First-principles data

NbFeCoGa (F-43m) was studied in DFT-r2SCAN, where its calculated band gap equals 0.00 eV.
Sr3(BO3)2 (R-3c) was studied in r²SCAN+rVV10, where its calculated band gap equals 5.20 eV.
Within DFT-HSE06, BaCu$_{3}$O$_{4}$ (Cmmm) is found to have a calculated band gap of 2.74 eV.
Within DFT-r2SCAN, LiZnGe3 (Pmc21) is found to have a calculated band gap of 0.00 eV.
AgHg$_{2}$GaTe$_{4}$ (I-42m) was studied in r²SCAN+rVV10 (remark: without spin-orbit coupling), where its calculated band gap equals 0.17 eV.
Cu3FeO6 (Ibca) was studied in r²SCAN+U, where its calculated band gap equals 0.00 eV.
Within DFT-HSE06, YAl2N3 (Cmc21) is found to have a calculated band gap of 3.38 eV.
Within DFT-r2SCAN, Rh$_{4}$As$_{3}$ (Pnma) is found to have a calculated band gap of 0.00 eV.
Within r²SCAN+rVV10, TcClF$_{3}$ (Cmm2) is found to have a calculated band gap of 1.55 eV.
Within r²SCAN+rVV10, ZrMoO$_{5}$ (P-1) is found to have a calculated band gap of 2.09 eV.
Rb6Sr6Lu6Ag2SnTe7O42 (R-3) was studied in DFT-r2SCAN, where its calculated band gap equals 2.28 eV.
Within r²SCAN+rVV10, CuInXeBr4 (I-4) is found to have a calculated band gap of 1.83 eV.
RbAu (P6$_{3}$/mmc) was studied in DFT-HSE06, where its calculated band gap equals 2.44 eV.
Within DFT-HSE06, K$_{8}$Sr$_{2}$Re$_{3}$O$_{12}$(AsO$_{4}$)$_{3}$ (P3) is found to have a calculated band gap of 3.31 eV.
CsCl-type RbBr (Pm-3m) was studied in DFT-HSE06, where its calculated band gap equals 5.40 eV. Measurements on RbBr (rocksalt, Fm-3m) find a band gap of 7.4 eV.
CuSc$_{3}$O$_{5}$ (P2$_{1}$/m) was studied in DFT-r2SCAN, where its calculated band gap equals 2.38 eV.
ScSiTe3 (R-3) was studied in DFT-HSE06, where its calculated band gap equals 1.39 eV.
Within DFT-HSE06, Nb9VO25 (I-4) is found to have a calculated band gap of 3.53 eV.
Within G0W0 with spin-orbit coupling, Cd2TeSe (Pmc21) is found to have a calculated band gap of 1.49 eV.
Within DFT-r2SCAN, Ag2ScRuO5 (P2/c) is found to have a calculated band gap of 0.24 eV.
Ca$_{2}$Si$_{3}$S (P-3m1) was studied in DFT-r2SCAN, where its calculated band gap equals 0.00 eV.
Within r²SCAN+U, CuMnSbO$_{4}$F$_{2}$ (Pna2$_{1}$) is found to have a calculated band gap of 1.38 eV.
Rb$_{2}$Sr$_{2}$Au$_{3}$Bi (R-3m) was studied in HSE06 with spin-orbit coupling, where its calculated band gap equals 0.00 eV.
Within DFT-HSE06, KSn$_{4}$S$_{8}$ (C2/m) is found to have a calculated band gap of 1.00 eV.
BiSbSe$_{4}$ (P-1) was studied in r²SCAN+rVV10, where its calculated band gap equals 0.89 eV.
ZrTi3Mo2Fe12 (P-62m) was studied in DFT-r2SCAN, where its calculated band gap equals 0.00 eV.
Within r²SCAN+U, CoI$_{2}$O$_{8}$ (Ama2) is found to have a calculated band gap of 1.55 eV.
Within DFT-HSE06, Co$_{2}$SiO$_{4}$ (Fddd) is found to have a calculated band gap of 4.19 eV.
TlAsO$_{3}$ (R-3) was studied in DFT-HSE06, where its calculated band gap equals 3.82 eV.
MgB$_{13}$H$_{11}$ (C2/m) was studied in DFT-HSE06, where its calculated band gap equals 5.32 eV.
PdTa$_{2}$O$_{7}$ (C222$_{1}$) was studied in r²SCAN+rVV10, where its calculated band gap equals 0.71 eV.
CuBiSb$_{2}$ (P-3) was studied in r²SCAN+rVV10, where its calculated band gap equals 0.00 eV.